gaseous SeCl(OMe), name: chloro(methoxo)selenium by ωB97M-V//ωB97X-D3(BJ) (remark: not checked against measurements) -> vertical ionization energy 9.03 eV, adiabatic ionization energy 8.69 eV, vertical electron affinity 0.05 eV, adiabatic electron affinity 1.69 eV, anion vertical detachment energy 3.60 eV
fluorinated (-111)-oriented slab of monoclinic ZrO2 with 18.0 × 10¹⁴ fluorine atoms per cm², reaction Zr* + CO(g) → Zr(CO)* at a top Zr atom (originally bonded to already come out onto the surface, 6.4 Å from its site, and has 6 F), rebuilt surface structure, A_cell = 1.33 nm² by rev-vdW-DF2//r²SCAN+rVV10 (remark: not checked against measurements; a state may be metastable; the surface has many rebuilt forms, and lower ones may exist; the surface is metastable, as it has a lower form) -> reaction energy of the ligand's uptake -0.42 eV
Ru2B3 [P6_3/mmc, No. 194] by RPBE//rev-vdW-DF2 (remark: not checked against measurements) -> formation energy -0.33 eV per atom
glassy InGaZnO4, In atom (with a share of the trapped electrons; neighbours O at 2.14 and 2.33 Å; nearest metal Zn at 3.24 Å; 2.86 Å from the defect) at interstitial H (charge -1; as a hydroxyl; nearest metals Ga at 2.3 Å, In at 2.8 Å, In at 2.9 Å, In at 3.2 Å and In at 3.3 Å) by r²SCAN (remark: such values missed their lab check, which had only other elements; a learned potential made the glass; it may ionize in a larger cell; metals trap two of the electrons, and in HSE06 such forms are almost never as stable as charge +1) -> quadrupole coupling C_Q of ¹¹⁵In -365 MHz, field-gradient asymmetry η 0.79
bond-breaking step MoO2Br2* → MoO2Br* + bromine adatom on molybdenum (110) with a preadsorbed NH density of 7.1 nm⁻², surface cell area 1.12 nm² by optB88-vdW//rev-vdW-DF2 (remark: the same calculation in rev-vdW-DF2 missed its lab check on clean surfaces' barriers; the layer has a lower arrangement that the search missed; the layer rearranges into a higher form than its reference, and a lower one may exist; the search may have missed a lower arrangement of the layer) -> energy of the transition state relative to the gas-phase reactant -4.15 eV, energy of the transition state less that on the clean surface, both relative to the gas 0.97 eV
hydroxylated monoclinic HfO2(-111) surface with terminal and bridging OH densities of 2.3 and 2.3 nm⁻², respectively, reaction O-H* + MoO2Cl2 → O-MoO2Cl* + HCl (first ligand exchange), 1.31 nm² surface cell by HSE06-D3(BJ)//r²SCAN+rVV10 (remark: not checked against measurements) -> adsorption energy before reaction (negative if bound) -2.36 eV, reaction energy (from the separated reactants to the separated products) -1.42 eV, reaction energy (from the separated reactants to the separated products, at the best site found) -1.87 eV, reaction energy (from the separated reactants to the adsorbed products, before desorption) -2.04 eV, desorption energy of the gaseous product 0.62 eV
scandium trialuminide [Pm-3m, No. 221], L1_2 structure, uniaxial tension along [100], all other stress components relaxed by r²SCAN (remark: past the first instability in r2SCAN) -> transverse strain (along [010], at 15% tensile strain) -2.0 %, transverse strain (along [010], at 17.5% tensile strain) -2.4 %, transverse strain (along [010], at 20% tensile strain) -2.6 %, transverse strain (along [010], at 22.5% tensile strain) -2.7 %, transverse strain (along [010], at 25% tensile strain) -2.9 %, transverse strain (along [010], at 27.5% tensile strain) -3.2 %
amorphous SiO2 with 4.1 OH per nm², dicobalt hexacarbonyl tert-butylacetylene adsorbed, 1.45 nm² cell by HSE06-D3(BJ)//r²SCAN+rVV10 (remark: not checked against measurements; one patch of a glass that a learned potential made; the slab has a lower form) -> molecular adsorption energy (negative if bound) -1.17 eV
gas-phase dissociative electron attachment e⁻ + Rh(Me-amd)(CO)2 → Rh(CO)2⁻ + Me-amd, Me-amd: N,N'-dimethylacetamidinato by ωB97M-V//ωB97X-D3(BJ) (remark: not checked against measurements) -> thermochemical threshold energy at 0 K 1.98 eV
the reaction Ir(EtCp)(cod)* → Ir(EtCp)* + cod* on Ir(111), cod: 1,5-cyclooctadiene by RPBE//rev-vdW-DF2 (remark: this method puts whole depositions too far uphill) -> reaction energy (each species adsorbed separately) -0.98 eV
acidic Si–O hydrolysis (cluster: Si(OSiH3)(OH)2-OSiH3, model for: SiO2, etchant: aq. H3O⁺), 3 added explicit waters, c(etchant) = 1 mol/L, associative path instead of the lowest path located by ωB97M-V/SMD//B3LYP-D4 (remark: this method missed its lab check; probably too high, as the hydronium must stay beside the bond) -> Gibbs energy barrier at 25 °C (largest rise from the reactants or any minimum reached first) 88.1 kJ/mol
O(2×2)/Ru(0001) surface with hcp-site O at 1/4 ML coverage, C atom (bonded to H and 2 N; C-N 1.32 to 1.33 Å) of intact adsorbed 1,2,4-triazole, θ = 0.99 nm⁻² by PBEsol ΔSCF on r²SCAN+rVV10 geometries (remark: its lab check passed, but had no case like this) -> core-level C 1s binding energy (from the Fermi level, calibrated to one measured line) 286.07 eV
gaseous AlEt3(thf), thf: tetrahydrofuran by PBE0-D3(BJ) -> dipole moment 5.61 D, HOMO energy -6.12 eV, calculated HOMO-LUMO gap 5.64 eV, zero-point energy 821.4 kJ/mol, standard entropy at 298 K 560 J/(mol K), harmonic wavenumber of the strongest infrared band 3014 cm-1
SiClOCH3/NbSi2(10-12) (Si-terminated) by optB88-vdW//rev-vdW-DF2 (remark: the same calculation in rev-vdW-DF2 missed its lab check) -> formation energy (against CH4(g), H2O(g), SiH4(g), HCl(g) and H2(g)) -1.41 eV
Ti(CH3CH(CH3)O)4 adsorbed on Si-terminated C54-TiSi2(111) precovered with 8.8 Si per nm², surface cell area 1.82 nm² by rev-vdW-DF2 (remark: the search may have missed a lower arrangement of the layer) -> net Bader charge on the adsorbate -0.16 e, work function change on adsorption -1.30 eV, highest harmonic wavenumber of the adsorbate 3027 cm-1
dissociation of IrO2H into Ir(O)H and O in the gas phase by r²SCAN-D4//ωB97X-D3(BJ) (remark: not checked against measurements) -> bond dissociation energy at 0 K 6.13 eV
In-Ga-Zn oxide (amorphous, 2:1:1 metal atomic ratio), O atom (bonded to 2 In and 1 Ga; 2.77 Å from the defect) at interstitial H (charge -1; as H on metal; nearest metals Zn at 1.6 Å, In at 2.1 Å, Ga at 2.7 Å, Zn at 2.8 Å and In at 3.2 Å) by r²SCAN (remark: such values missed their lab check; a learned potential made the glass; usually not the lowest form at this charge) -> quadrupole coupling C_Q of ¹⁷O 4.23 MHz, field-gradient asymmetry η 0.33
amorphous In-Ga-Zn oxide (In:Ga:Zn = 10:1:1), O atom (bonded to 3 In; 3.56 Å from the defect) at an O vacancy holding one H (charge +1; as H on metal; the missing O was bonded to 2 In and 1 Ga; nearest metals Ga at 2.0 Å, In at 2.4 Å, In at 2.7 Å, In at 3.1 Å and In at 3.3 Å) by r²SCAN (remark: such values missed their lab check; a learned potential made the glass) -> quadrupole coupling C_Q of ¹⁷O 4.61 MHz, field-gradient asymmetry η 0.60
β-gallium(III) oxide [C2/m, No. 12], Ga_{i}–In_{Ga} pair, charge +1, on the Ga site with 6 O at 1.94 to 2.07 Å, atom: Ga with 4 O at 1.86 to 2.13 Å and 1 Ga at 2.26 Å, part of the defect by PBEsol ΔSCF on r²SCAN geometries (remark: such values missed their lab check, which had only other elements) -> core-level Ga 2p binding-energy shift (relative to the mean over Ga's sites in the perfect crystal) -0.20 eV
pristine Cu(111), full inhibitor layer of acetic acid (bound by AcOH → C2H3O2* + ½ H2), 6.7 molecules per nm² in a 1.48 nm² surface cell by r²SCAN+rVV10 -> diameter of the widest opening once the most weakly held molecule is removed 2.1 Å, fraction of the surface covered by the molecules' van der Waals spheres 0.97, diameter of the widest opening 0.6 Å, mean height of the molecules' top atoms above the surface 4.5 Å
gas-phase reaction Si(CH3)3(N(CH3)2) + Si(OH)3(Si(OH)3) → Si(CH3)3(Si(OH)3) + Si(OH)3(N(CH3)2), second reactant: a molecular model of an oxygen vacancy, which is an Si-Si bond; surface modeled: silica by ωB97X-D3(BJ) -> Si-Si distance (new bond in the first product) 2.32 Å, Si-Si Mayer bond order (new bond in the first product) 0.89, Hirshfeld charge on the Si at the reaction site in the first product 0.29 e, Si-N distance (new bond in the second product) 1.70 Å, Si-N Mayer bond order (new bond in the second product) 1.18, Hirshfeld charge on the Si in the second product 0.54 e
In-Ga-Zn oxide (amorphous, 4:2:3 metal atomic ratio), In atom (bonded to 6 O at 2.11 to 2.31 Å), non-defective cell, melt-quench realization 3 by HSE06 on r²SCAN geometries (remark: such values missed their lab check, which had only other elements; a learned potential made the glass) -> quadrupole coupling C_Q of ¹¹⁵In 164 MHz
Ta4AlC3 [P6_3/mmc, No. 194], geometry optimized at the r²SCAN level by r²SCAN + Boltzmann transport with a constant mean free path (remark: this method missed its lab check) -> ordinary weak-field Hall coefficient at 295 K (negative if electron-like) (field along a) -9.34 ×10⁻¹⁰ m³/C, ordinary weak-field Hall coefficient at 295 K (negative if electron-like) (field along c) 0.030 ×10⁻¹⁰ m³/C, ordinary weak-field Hall coefficient at 295 K (negative if electron-like) (averaged over directions) -6.21 ×10⁻¹⁰ m³/C
H2 adsorbed on a free monolayer of MoS2, with one top S in 16 missing, coverage 0.72 per nm², intact by RPBE-D3//r²SCAN+rVV10 (remark: not checked against measurements; at best metastable, as a reacted form is lower in r2SCAN+rVV10) -> adsorption energy (negative if bound) -0.06 eV
single gas-phase pair of neutral Ne and Se atoms, spin treatment: unrestricted, state: lowest found by scalar-relativistic r²SCAN -> expectation value of S² (1.6 Å apart) 0.00, expectation value of S² (1.8 Å apart) 0.00, expectation value of S² (2 Å apart) 2.01, expectation value of S² (2.2 Å apart) 2.01, expectation value of S² (2.4 Å apart) 2.01, expectation value of S² (2.6 Å apart) 2.01
polar orthorhombic (Pca21) HfO2 with Ti on 3.12% of the cation sites, unstressed, disorder represented by a single Hf31TiO64 quasirandom cell by PBEsol (remark: not checked against measurements) -> lattice constant a 5.223 Å, lattice constant b 5.008 Å, lattice constant c 5.035 Å
pristine W(110), CF3COOH adsorbed, 1.13 nm² supercell by optB88-vdW//r²SCAN+rVV10 (remark: not checked against measurements) -> molecular adsorption energy (negative if bound) -2.20 eV
the gas-phase dissociative electron attachment e⁻ + SnMe2(NH2) → SnMe(NH2)⁻ + CH3 by ωB97M-V//ωB97X-D3(BJ) (remark: not checked against measurements) -> thermochemical threshold energy at 0 K 0.92 eV
Al2La [Fd-3m], Al-La divacancy by RPBE (remark: the same calculation in r2SCAN missed its lab check on diffusion in compounds) -> migration barrier 0.80 eV, activation energy of diffusion, formation plus migration (stoichiometric crystal at 300 °C) 3.09 eV
the reaction Ta(CH3)3Cl2* + H* → Ta(CH3)3Cl* + HCl* on Al-terminated Al3Ta(110) by r²SCAN+rVV10//rev-vdW-DF2 (remark: this method puts whole depositions too far uphill; an adsorbed state has a lower form, perhaps behind a barrier) -> reaction energy (each species adsorbed separately) -0.51 eV
diffusion of the pair of substitutional S and a vacancy on Ni sites along the Σ5 (310)[001] symmetric tilt grain boundary in CsCl-type NiAl by PBEsol (remark: not checked against measurements; a lower path may exist) -> migration barrier (along [001]) 1.35 eV, migration barrier (along [1-30]) 3.76 eV, migration barrier in the easiest direction minus the bulk's -1.35 eV, migration barrier in the easiest direction minus the bulk's, plus the segregation energy -3.50 eV
gas-phase reaction Ni(Me-amd)2 → Ni(CH3NC(CH3)NCH2) + HMe-amd, HMe-amd: N,N'-dimethylacetamidine, Me-amd: N,N'-dimethylacetamidinate by RPBE//PBE0-D3(BJ) (remark: the same calculation in ωB97M-V missed its lab check on main-group barriers; the saddle lies below the separated products; a bond opens before this saddle, over an unknown barrier) -> activation enthalpy at 298 K (one step) 188.5 kJ/mol